formula & system & functional & remark & result \\
\hline
methylated amorphous SiO2 (a model of SiOCH), with 2.8 Si-CH3 and 1.4 OH per nm² & reaction O-H* + SiH2(NEt2)2 → O-SiH2(NEt2)* + HNEt2 (SiH2(NEt2)2 = bis(diethylamino)silane), 1.45 nm² cell & r2SCAN+rVV10 & one patch of a glass that a learned potential made; the slab may have a lower form & d(Si–O) of the new bond in the product 1.65 Å \\
an O vacancy holding one H in amorphous In-Zn oxide (In:Zn = 1:5) & mean over sites, Fermi level at the conduction band minimum, against ½O2 and ½H2 & DD-PBE0 & a learned potential made the glass; not checked against measurements & formation energy in charge state +1 3.12 eV \\
isolated neutral Al–V atom pair & energy: CM frame, scattering: classical, potential: repulsive part, state: lowest found & scalar-relativistic CCSD(T) & not checked against measurements & cross section for momentum transfer at an energy of 100 eV 3.09 Å²; cross section for momentum transfer at an energy of 300 eV 1.75 Å²; cross section for momentum transfer at an energy of 1000 eV 0.772 Å²; cross section for momentum transfer at an energy of 3000 eV 0.347 Å² \\
defect-pyrochlore-type AgTaO$_{3}$ & no external stress & HSE06 on r2SCAN+rVV10 geometries & not checked against measurements; the defect-pyrochlore cell's phonons weren't tested & energy with the perovskite phase taken as zero 137.4 meV per formula unit \\
the reaction SiC* → C* + Si* on Mo(321) & - & harmonic transition-state theory on optB88-vdW//rev-vdW-DF2 & the same calculation in rev-vdW-DF2 missed its lab check on barriers & log10 of the forward rate constant in s⁻¹ at 200 °C 6.7; log10 of the forward rate constant in s⁻¹ at 300 °C 7.8; log10 of the forward rate constant in s⁻¹ at 400 °C 8.5; common logarithm of the rate constant of the back reaction in s⁻¹ per site, at 300 °C and unit coverages 7.6 \\
elemental silicon (Si) & B interstitial ($\mathrm{B_{i}}$), charge -1, atom: Si with 1 B at 1.94 Å and 3 Si at 2.30 to 2.57 Å, part of the defect & PBEsol ΔSCF on r2SCAN geometries & such values missed their lab check; one k-point can split like atoms by about 0.3 eV; the frozen core may make Si's shifts 10 to 20% too large; less sure, as charge may have moved towards the hole & change in silicon 2p binding energy from its perfect-crystal value -0.45 eV \\
amorphous Si3N4 with 4.3 NH2 and 4.3 NH per nm² & (cyclopentadienyl)tris(dimethylamido)hafnium adsorbed on a full inhibitor layer of butanal (bound by butanal → C4H8O*; 0.9 per nm²), 1.16 nm² cell & HSE06-D3(BJ)//r2SCAN+rVV10 & not checked against measurements; one patch of a glass that a learned potential made; the slab has a lower form & ΔE$_{ads}$ for the molecularly adsorbed state (negative = stable) -1.28 eV \\
freestanding ZrO$_{2}$ membrane with (100) faces and 12 cation layers, derived from the polar oIII polymorph (Pca2_1) & polar axis [001], no adsorbates & r2SCAN+rVV10 & not checked against measurements & effective coordination number (ECN) in cation layer 1 from the surface, top and bottom averaged 4.8; effective coordination number (ECN) in cation layer 2 from the surface, top and bottom averaged 6.1; effective coordination number (ECN) in cation layer 3 from the surface, top and bottom averaged 6.6; effective coordination number (ECN) in cation layer 4 from the surface, top and bottom averaged 6.7; effective coordination number (ECN) in cation layer 5 from the surface, top and bottom averaged 6.7; effective coordination number (ECN) in cation layer 6 from the surface, top and bottom averaged 6.7 \\